r2SCAN+rVV10, averaged at 300 K run on Br2 Ni1 S2 Sn1 (R-3m) finished: average hole effective mass = 1.98 m₀
r2SCAN, averaged at 300 K run on ThTe2I2 (P-1) finished: average hole effective mass = 1.93 m₀
r2SCAN+D4, averaged at 300 K run on As1 Br1 Hg2 (Pmma) finished: average hole effective mass = 0.46 m₀
r2SCAN+rVV10, averaged at 300 K run on Br2 I1 Ir1 (C2/m) finished: average hole effective mass = 1.20 m₀
r2SCAN+rVV10, averaged at 300 K run on Mn2 S3 Sn1 (P-3m1) finished: average hole effective mass = 0.51 m₀
r2SCAN+rVV10, averaged at 300 K run on La1 Se2 Tl1 (Fd-3m) finished: average hole effective mass = 0.46 m₀
r2SCAN+rVV10, averaged at 300 K run on Cl1 Rh1 Se1 (P6_3mc) finished: average hole effective mass = 2.22 m₀
r2SCAN+rVV10, averaged at 300 K run on Hf1 Se4 Sn1 Tl2 (C2/c) finished: average hole effective mass = 0.35 m₀
r2SCAN, averaged at 300 K run on Ag1 S2 Y1 (Fd-3m) finished: average hole effective mass = 0.683 m₀
PBE, averaged at 300 K run on Ag2CuTaSe4 (P-42m) finished: average hole effective mass = 0.92 m₀
a calculation of effective masses (r2SCAN on HSE06's structure, without spin-orbit coupling) run on ordered CdSe0.5S0.5 (Pmc2_1) finished: average hole effective mass = 1.02 m₀, DOS effective mass of electrons mde = 0.13 m₀, smallest principal value of the conduction-band effective mass tensor = 0.13 m₀, largest principal value of the conduction-band effective mass tensor = 0.14 m₀, splitting between the lowest and next conduction bands at the conduction band minimum = 1.55 eV, hole density-of-states effective mass = 1.25 m₀
r2SCAN+rVV10, averaged at 300 K run on Li2 Pb1 S2 (P-3m1) finished: average hole effective mass = 0.61 m₀
r2SCAN, averaged at 300 K run on F6 Ta1 Tl1 (R-3) finished: average hole effective mass = 1.87 m₀
r2SCAN, averaged at 300 K run on B1 Li1 O4 Zn2 (Pmc2_1) finished: average hole effective mass = 2.85 m₀
a calculation of effective masses (r2SCAN on HSE06+D3's structure, without spin-orbit coupling) run on ordered HfSe0.4S2.6 (P2_1/m) finished: average hole effective mass = 0.78 m₀, DOS effective mass of electrons mde = 0.95 m₀, smallest principal value of the conduction-band effective mass tensor = 0.14 m₀, largest principal value of the conduction-band effective mass tensor = 2.15 m₀, splitting between the lowest and next conduction bands at the conduction band minimum = 0.10 eV, hole density-of-states effective mass = 1.57 m₀
a calculation of effective masses (r2SCAN on HSE06's structure, without spin-orbit coupling) run on AgCuGa2Se4 (I-4) finished: average hole effective mass = 0.73 m₀, DOS effective mass of electrons mde = 0.09 m₀, smallest principal value of the conduction-band effective mass tensor = 0.09 m₀, largest principal value of the conduction-band effective mass tensor = 0.10 m₀, splitting between the lowest and next conduction bands at the conduction band minimum = 1.93 eV, hole density-of-states effective mass = 0.87 m₀
r2SCAN, averaged at 300 K run on Cs2 O7 Sr1 V2 (R-3m) finished: average hole effective mass = 8.31 m₀
a calculation of effective masses (r2SCAN on HSE06+D3's structure, without spin-orbit coupling) run on I1 Nb1 O2 (P2_1/m) finished: average hole effective mass = 0.88 m₀, DOS effective mass of electrons mde = 0.91 m₀, smallest principal value of the conduction-band effective mass tensor = 0.45 m₀, largest principal value of the conduction-band effective mass tensor = 2.68 m₀, splitting between the lowest and next conduction bands at the conduction band minimum = 0.29 eV, hole density-of-states effective mass = 1.65 m₀
r2SCAN, averaged at 300 K run on rhombohedral LaAlO3 (R-3c) finished: average hole effective mass = 1.80 m₀
r2SCAN+rVV10, averaged at 300 K run on Br1 Cr1 O1 (Pmmn) finished: average hole effective mass = 1.05 m₀
r2SCAN, averaged at 300 K run on As3 Cs1 O6 Sn1 (R3) finished: average hole effective mass = 1.48 m₀
a calculation of effective masses (r2SCAN on HSE06's structure, without spin-orbit coupling) run on Al2 B2 Na2 O7 (P-3m1) finished: average hole effective mass = 1.67 m₀, DOS effective mass of electrons mde = 0.57 m₀, smallest principal value of the conduction-band effective mass tensor = 0.53 m₀, largest principal value of the conduction-band effective mass tensor = 0.60 m₀, splitting between the lowest and next conduction bands at the conduction band minimum = 2.92 eV, hole density-of-states effective mass = 3.92 m₀
r2SCAN+D4, averaged at 300 K run on Br1 N1 Zr1 (Pmmn) finished: average hole effective mass = 0.84 m₀
r2SCAN, averaged at 300 K run on Na2AgSbS3 (P21/m) finished: average hole effective mass = 1.26 m₀